{"formula": "a-In-Ga-O (cation ratio In:Ga = 1:2)", "case": "Ga atom (bonded to 5 O; 3.59 Å from the defect) at an O vacancy holding one H (charge -1; as H on metal; the missing O was bonded to 1 In and 2 Ga; nearest metals Ga at 1.8 Å, In at 2.1 Å, Ga at 2.4 Å, In at 3.0 Å and Ga at 3.6 Å)", "xc": "r²SCAN", "remark": "such values missed their lab check; a learned potential made the glass; it may ionize in a larger cell; metals trap two of the electrons, and in HSE06 such forms are almost never as stable as charge +1", "⁷¹Ga C_Q [MHz]": 11.1, "electric-field-gradient (EFG) asymmetry η": 0.64}
{"formula": "clean Ag(111) single-crystal surface", "case": "ordered monolayer of the sulfonic acid C12H26O3S (R-SO3H → RSO3* + ½ H2, R = dodecyl), 3.47 molecules per nm², 1 per cell", "xc": "rev-vdW-DF2", "remark": "not checked against measurements", "per-molecule reaction energy ΔEr (from the uncoated surface and gaseous reactant, ΔEr < 0 favorable) [eV]": -1.70, "reaction energy per unit area relative to the uncoated surface and gas-phase molecules (negative = favorable) [eV/nm²]": -5.9, "work function of the surface without the monolayer [eV]": 4.81}
{"formula": "alpha-aluminum(III) oxide", "sg": "R-3c", "case": "Hf-F pair (Hf_Al–F_O), in its lowest form at each charge", "xc": "r²SCAN", "remark": "not checked against measurements", "lowest eigenvalue of the elastic dipole tensor in charge state 0 (positive for lattice expansion) [eV]": 21.6, "intermediate eigenvalue of the elastic dipole tensor in charge state 0 (positive for lattice expansion) [eV]": 31.1, "P1 in the 0 charge state (elastic dipole principal values ordered P1 ≥ P2 ≥ P3, positive for dilatation of the crystal) [eV]": 33.8}
{"formula": "polar orthorhombic (Pca21) Hf0.5Zr0.5O2 with Zn on 3.12% of the cation sites and compensating vacancies on 1.56% of the O sites", "case": "(001) film at -2% biaxial strain, one quasi-random Zr16Hf15ZnO63 cell, uniform polarization reversal with oxygen crossing the cation planes, through Pbcm", "xc": "r²SCAN", "remark": "not checked against measurements", "transition-state energy for polarization switching, relative to the initial polar state [meV per formula unit]": 136.4, "relative energy of the reversed state (initial state = 0, dopants not redistributed) [meV per formula unit]": 1.0, "spontaneous polarization Ps (half the switched charge along c) [μC/cm²]": 65.6}
{"formula": "Pd2Al3", "sg": "P-3m1", "case": "free-standing 3.1 nm thick (0001) film, 30 atomic layers, both faces Al-terminated and cut 1.02 Å above the next Pd layer", "xc": "RPBE on rescaled r²SCAN geometries", "remark": "not checked against measurements", "excess energy with respect to bulk at 0 K [eV/atom]": 0.087, "surface excess energy based on nominal area at 0 K [J m-2]": 1.32}
{"formula": "free-standing Hf0.5Zr0.5O2 slab (parent phase: tetragonal P42/nmc, orientation: (101), cation layers: 6)", "case": "indexed on a 3.6 × 3.6 × 5.2 Å cell, Hf and Zr in alternate planes, bare, doped with 1 Y for Hf and 1 interstitial H per 45 Å² cell, dopants in the outermost cation layer", "xc": "r²SCAN+rVV10", "remark": "not checked against measurements", "layer-resolved mean bond-vector change on doping, cation layer 1 from the dopant side [angstrom]": 0.23, "layer-resolved mean bond-vector change on doping, cation layer 2 from the dopant side [angstrom]": 0.09, "layer-resolved mean bond-vector change on doping, cation layer 3 from the dopant side [angstrom]": 0.03, "layer-resolved mean bond-vector change on doping, cation layer 4 from the dopant side [angstrom]": 0.01, "layer-resolved mean bond-vector change on doping, cation layer 5 from the dopant side [angstrom]": 0.01, "layer-resolved mean bond-vector change on doping, cation layer 6 from the dopant side [angstrom]": 0.01}
{"formula": "cleavage of the W(CO)4–pyridine dative bond in gas-phase W(CO)4(py), giving W(CO)4 + pyridine", "case": "py: pyridine", "xc": "r²SCAN-D4//ωB97X-D3(BJ)", "remark": "not checked against measurements", "energy required to break the bond at T = 0 K [eV]": 1.82}
{"formula": "ordered Hf0.5Zr0.5O2", "sg": "Pc", "case": "zirconium–oxygen divacancy (v_Zr–v_O), on the O site with 2 Hf + 1 Zr neighbours at a mean 2.11 Å, net spin 0 μB at charge +2 and 1 μB at charge +1, in a metastable form at charge +2", "xc": "DD-r²SCAN", "remark": "a lower electronic state was found; one vibration describes it poorly; such values missed their lab check", "Huang-Rhys parameter for charge state +2, from the relaxed geometry of charge state +1": 25, "effective vibrational quantum ħΩ at charge +2 along the generalized coordinate Q between charge states +2 and +1 [meV]": 45, "Huang-Rhys parameter for charge state +1, from the relaxed geometry of charge state +2": 150, "effective vibrational quantum ħΩ at charge +1 along the generalized coordinate Q between charge states +2 and +1 [meV]": 35}
{"formula": "NiSi (nickel monosilicide)", "sg": "Pnma", "case": "randomly distributed Pd_Ni substitutional defects, 12.0 per 100 lattice sites, or 24% of the Ni sites, atoms at rest, averaged over directions", "xc": "PBEsol + Kubo-Greenwood", "remark": "the extrapolation to zero broadening is over 20% unsure", "residual electrical resistivity [micro-ohm cm]": 10.4, "residual electrical resistivity normalized by defect concentration [μΩ cm per % of sites]": 0.87}
{"formula": "monoclinic hafnium(IV) oxide", "sg": "P21/c", "case": "Ti-Mg pair (Ti_Hf–Mg_Hf), charge -1, spin 1/2, about C1 symmetry, nucleus: Ti with 7 O at 1.78 to 2.40 Å, part of the defect, 4.2 Å from the atom with the most spin", "xc": "r²SCAN on HSE06 geometries", "remark": "this charge is never the stable one", "spin-up minus spin-down electron count in the atom's Voronoi cell [electrons]": -0.001}
{"formula": "V_O + H near the Al2O3/Al0.25Ga0.75N(0001) interface", "case": "0.8 Å into the amorphous Al2O3 from interface 1, the Ga face, (0001), of Al0.25Ga0.75N against Al2O3", "xc": "HISS", "remark": "one site in one model; a metastable level in HSE06; the passivant doesn't stay bonded at the defect; the same calculation in HSE06 missed its lab check", "Et − Ev (+2/+1), Al0.25Ga0.75N [eV]": 0.99}
{"formula": "TaN(001)–amorphous Al2O3–TaN(001) junction with O added at an areal density of 4.8 nm⁻²", "case": "C on O's site (2.1 Å into the amorphous Al2O3 from the electrode's outer plane; nearest its centre are C at 0.0 Å, Ta at 1.8 Å and Al at 1.9 Å) in a stack", "xc": "PBEsol on r²SCAN geometries", "remark": "atoms' shifts narrowly missed their lab check; one small model of the interface; the stack has a lower, rebuilt form", "defect-induced initial-state Al 2p core-level shift for one atom 3.1 Å from the defect center [eV]": 0.01, "defect-induced initial-state O 1s core-level shift for one atom 3.1 Å from the defect center [eV]": 0.16, "defect-induced initial-state N 1s core-level shift for one atom 3.2 Å from the defect center [eV]": 0.03, "defect-induced initial-state O 1s core-level shift for one atom 3.2 Å from the defect center [eV]": 0.09}